Simulation summary

crystal	case	theory	remark	¹⁷O NMR quadrupolar coupling parameter C_Q [MHz]
underdense amorphous InGaZnO₄ of density 5.53 g/cm³	O atom (bonded to 2 In and 1 Ga at 1.80 to 2.15 Å), defect-free, quenched sample 2	r2SCAN with semicore states	such values missed their lab check; a learned potential made the glass	5.96